Calculated properties

crystal & case & method & remark & result \\
\hline
OH-terminated amorphous Al$_2$O$_3$ (7.2 OH nm⁻²) & Cl atom (bonded to Ti; one of 4 alike) of intact adsorbed TiCl4, coverage 0.90 per nm² & PBEsol ΔSCF on r2SCAN+rVV10 geometries & its lab check passed, but had no case like this; one small patch, and a learned potential made the glass; the surface is metastable, as it has a lower form & Cl 2p3/2 XPS peak position on a binding-energy scale zeroed at the adsorbate-free surface's vacuum level and calibrated with one measured line 203.61 eV \\
Mo(110) with one threefold-site O atom per two top-layer Mo atoms (2×1 periodicity) & Cl atom (in Cl2Ti; bonded to Ti) of reacted TiCl4 (split into Cl2Ti (on Mo and O) and 2 × Cl (on Mo)), coverage 0.89 per nm² & r2SCAN ΔSCF on r2SCAN+rVV10 geometries & its lab check passed, but had no case like this; other products may be lower & chlorine 2p3/2 electron binding energy below the Fermi level after calibration against a single experimental peak 198.35 eV \\
bare (100) face of MgO & Cl atom (bonded to Al, and to Mg of the surface; one of 2 alike) of intact adsorbed AlCl3, coverage 0.71 per nm² & r2SCAN ΔSCF on r2SCAN+rVV10 geometries & its lab check passed, but had no case like this & Cl 2p3/2 XPS peak position on a binding-energy scale zeroed at the adsorbate-free surface's vacuum level and calibrated with one measured line 203.86 eV \\
(2×2) phase of fcc-site O on Ir(111) at 1/4 ML coverage & Cl atom (in ClGe; bonded to Ge) of reacted GeCl4 (split into ClGe (on Ir) and 3 × Cl (on Ir)), coverage 0.98 per nm² & r2SCAN ΔSCF on r2SCAN+rVV10 geometries & its lab check passed, but had no case like this; other products may be lower & chlorine 2p3/2 electron binding energy below the Fermi level after calibration against a single experimental peak 198.24 eV \\
adsorbate-free Cu (111) facet & Cl atom (in ClZn; bonded to Zn) of reacted ZnCl2 (split into ClZn (on Cu) and Cl (on Cu)), coverage 1.14 per nm² & r2SCAN ΔSCF on r2SCAN+rVV10 geometries & its lab check passed, but had no case like this; other products may be lower; a charge-transfer final state, so the main line may lie higher & chlorine 2p3/2 electron binding energy below the Fermi level after calibration against a single experimental peak 197.68 eV \\
4H-SiC(0001) surface whose top silicon atoms each carry one chemisorbed OH & Cl atom (in Cl3Hf; bonded to Hf; one of 3 alike) of the adsorbed product of the step O-H* + HfCl4 → O-HfCl3* + HCl, coverage 1.02 per nm² & PBEsol ΔSCF on r2SCAN+rVV10 geometries & its lab check passed, but had no case like this; an idealized termination; the product may have lower forms & Cl 2p3/2 XPS peak position on a binding-energy scale zeroed at the adsorbate-free surface's vacuum level and calibrated with one measured line 203.30 eV \\
gaseous chlorodimethylaluminium (AlMe2Cl) & Cl atom (bonded to Al), isolated molecule & PBEsol ΔSCF on r2SCAN+rVV10 geometries & its lab check passed, but lacked some of these elements & Cl 2p3/2 BE (vs. E$_{vac}$, one-point calibration to experiment) 205.37 eV; Cl 2p3/2 core-level shift with respect to H-bound Cl in gaseous HCl -2.02 eV \\
α-cristobalite SiO$_2$(101) surface with 4.9 single silanol groups per nm² & Cl atom (in Cl3H2HfO3Ti; bonded to Ti; accepting an H bond from O; one of 3 alike) of the adsorbed product of the step Hf-O-H* + TiCl4 → Hf-O-TiCl3* + HCl (earlier: HfCl4 binds at O-H and loses Cl as HCl, then H2O replaces the grafted group's Cl with OH, releasing HCl (three times)), coverage 0.61 per nm² & HSE06 ΔSCF on r2SCAN+rVV10 geometries & its lab check passed, but had no case like this; the product may have lower forms & Cl 2p3/2 XPS peak position on a binding-energy scale zeroed at the adsorbate-free surface's vacuum level and calibrated with one measured line 204.52 eV \\
gaseous aluminium trichloride dimer (Al2Cl6) & Cl atom (bonded to Al; one of 4 alike), isolated molecule & HSE06 ΔSCF on r2SCAN+rVV10 geometries & its lab check passed, but lacked some of these elements & Cl 2p3/2 BE (vs. E$_{vac}$, one-point calibration to experiment) 206.15 eV; Cl 2p3/2 core-level shift with respect to H-bound Cl in gaseous HCl -1.24 eV \\
adsorbate-free Al (111) facet & Cl atom (bonded to Al of the surface) of reacted SiCl4 (split into Cl3Si (on Al) and Cl (on Al)), coverage 0.91 per nm² & r2SCAN ΔSCF on r2SCAN+rVV10 geometries & its lab check passed, but had no case like this; other products may be lower & chlorine 2p3/2 electron binding energy below the Fermi level after calibration against a single experimental peak 198.05 eV \\
bare (110) face of RuAl & Cl atom (bonded to Al and 2 Ru of the surface) of reacted BCl3 (split into BCl2 (on Ru) and Cl (on Al and Ru)), coverage 1.00 per nm² & RPBE ΔSCF on r2SCAN+rVV10 geometries & its lab check passed, but had no case like this; other products may be lower & chlorine 2p3/2 electron binding energy below the Fermi level after calibration against a single experimental peak 198.91 eV \\
adsorbate-free W (110) facet & Cl atom (bonded to 3 W of the surface) of the adsorbed product of the step MoCl5 → MoCl4* + Cl*, coverage 0.88 per nm² & PBEsol ΔSCF on r2SCAN+rVV10 geometries & its lab check passed, but had no case like this; the product may have lower forms & chlorine 2p3/2 electron binding energy below the Fermi level after calibration against a single experimental peak 199.59 eV \\
hydroxylated m-ZrO$_2$($\bar{1}$11) at a bridging OH coverage of 4.5 nm⁻² & Cl atom (in Cl2HHfO; bonded to Hf) of the adsorbed product of the step O-HfCl3* + H2O → O-HfCl2(OH)* + HCl (earlier: HfCl4 binds at O-H and loses Cl as HCl), coverage 0.75 per nm² & r2SCAN ΔSCF on r2SCAN+rVV10 geometries & its lab check passed, but had no case like this; the product may have lower forms & Cl 2p3/2 XPS peak position on a binding-energy scale zeroed at the adsorbate-free surface's vacuum level and calibrated with one measured line 203.11 eV \\
gaseous trichlorosilane (SiHCl3) & Cl atom (bonded to Si; one of 3 alike), isolated molecule & HSE06 ΔSCF on r2SCAN+rVV10 geometries & - & Cl 2p3/2 BE (vs. E$_{vac}$, one-point calibration to experiment) 206.60 eV; Cl 2p3/2 core-level shift with respect to H-bound Cl in gaseous HCl -0.79 eV \\
bare Si(100) slab with p(2×2) dimer buckling & Cl atom (bonded to Si) of intact adsorbed SiMe2Cl2, coverage 0.85 per nm² & r2SCAN ΔSCF on r2SCAN+rVV10 geometries & its lab check passed, but had no case like this; at best metastable, as a reacted form is lower & Cl 2p3/2 XPS peak position on a binding-energy scale zeroed at the adsorbate-free surface's vacuum level and calibrated with one measured line 205.72 eV \\
OH-terminated amorphous HfO$_2$ (6.7 OH nm⁻²) & Cl atom (bonded to Al, and to Hf of the surface) of intact adsorbed AlCl3, coverage 0.84 per nm² & PBEsol ΔSCF on r2SCAN+rVV10 geometries & its lab check passed, but had no case like this; one small patch, and a learned potential made the glass; a bond of the surface opens & Cl 2p3/2 XPS peak position on a binding-energy scale zeroed at the adsorbate-free surface's vacuum level and calibrated with one measured line 203.72 eV \\
OH-terminated amorphous InGaZnO$_4$ (6.9 OH nm⁻²) & Cl atom (bonded to Ga) of intact adsorbed GaCl3, coverage 0.86 per nm² & r2SCAN ΔSCF on r2SCAN+rVV10 geometries & its lab check passed, but had no case like this; one small patch, and a learned potential made the glass; the surface is metastable, as it has a lower form; at best metastable, as a reacted form is lower & Cl 2p3/2 XPS peak position on a binding-energy scale zeroed at the adsorbate-free surface's vacuum level and calibrated with one measured line 204.16 eV \\
AlN(0001), with NH2 on three in four of the top Al atoms and NH3 on the rest & Cl atom (bonded to Hf; accepting an H bond from N; one of 4 alike) of intact adsorbed HfCl4, coverage 1.00 per nm² & r2SCAN ΔSCF on r2SCAN+rVV10 geometries & its lab check passed, but had no case like this; the slab has an unscreened polarization field; the slab's own field lowers the top's lines by roughly 0.55 eV against the substrate's & Cl 2p3/2 XPS peak position on a binding-energy scale zeroed at the adsorbate-free surface's vacuum level and calibrated with one measured line 201.46 eV \\
bare (100) face of TiN & Cl atom (bonded to Ti of the surface) of reacted HCl (split into Cl (on Ti) and H (on Ti)), coverage 0.86 per nm² & PBEsol ΔSCF on r2SCAN+rVV10 geometries & its lab check passed, but had no case like this; other products may be lower & chlorine 2p3/2 electron binding energy below the Fermi level after calibration against a single experimental peak 197.99 eV \\
adsorbate-free Ru (0001) facet & Cl atom (in ClIn; bonded to In) of reacted InCl3 (split into ClIn (on Ru) and 2 × Cl (on Ru)), coverage 0.99 per nm² & RPBE ΔSCF on r2SCAN+rVV10 geometries & its lab check passed, but had no case like this; other products may be lower; a charge-transfer final state, so the main line may lie higher & chlorine 2p3/2 electron binding energy below the Fermi level after calibration against a single experimental peak 198.10 eV \\
bare (110) face of NiAl & Cl atom (bonded to Al) of intact adsorbed AlCl3, coverage 1.08 per nm² & RPBE ΔSCF on r2SCAN+rVV10 geometries & its lab check passed, but had no case like this & chlorine 2p3/2 electron binding energy below the Fermi level after calibration against a single experimental peak 198.55 eV \\
β-Si$_3$N$_4$ (10$\bar{1}$0) surface without adsorbates & Cl atom (bonded to Si of the surface) of reacted AlMe2Cl (split into CH3Al (on N), CH3 (on Si) and Cl (on Si)), coverage 0.76 per nm² & r2SCAN ΔSCF on r2SCAN+rVV10 geometries & its lab check passed, but had no case like this; other products may be lower & Cl 2p3/2 XPS peak position on a binding-energy scale zeroed at the adsorbate-free surface's vacuum level and calibrated with one measured line 205.66 eV \\
clean NiSi(010) (Pnma setting, b the shortest axis) & Cl atom (bonded to Si, and to Ni of the surface; one of 2 alike) of intact adsorbed SiH2Cl2, coverage 0.89 per nm² & r2SCAN ΔSCF on r2SCAN+rVV10 geometries & its lab check passed, but had no case like this; the thin slab distorts; the surface is metastable, as it has a lower form; at best metastable, as a reacted form is lower & chlorine 2p3/2 electron binding energy below the Fermi level after calibration against a single experimental peak 198.57 eV \\
SiO2 on Si(001) (model 3) & added Cl atom (bonded to 1 Si at 2.07 Å; 0.4 Å into the amorphous SiO2 from the interface) at a Si dangling bond (backed by three Si, a centre of the Pb family) with added Cl (charge 0; 0.2 Å into the Si from the interface) in a stack & r2SCAN ΔSCF on HSE06 geometries & atoms' shifts narrowly missed their lab check; one small model of the interface & B.E. of the Cl 2p3/2 photoelectron line w.r.t. E$_v$ of Si, after calibration to one measured line 198.67 eV \\